Formula & Case & Method & Remark & Nearest-neighbour Cu–O distance, charge state -1 [Å] & off-center displacement of Cu (charge state -1) [Å] & Nearest-neighbour Cu–O distance, charge state -2 [Å] & off-center displacement of Cu (charge state -2) [Å] \\
\hline
Y$_3$Al$_5$O$_{12}$ garnet & Cu$_\text{Y}$ & HSE & this charge state isn't settled & 1.94 & 0.78 & 2.26 & 0.15 \\